At the HSE06+D3(BJ) level, Al4N2PAs in Pmm2 (remark: doubtful: it includes the strain energy of another functional's geometry) shows a ΔE<sub>f</sub> of -0.27 eV atom⁻¹.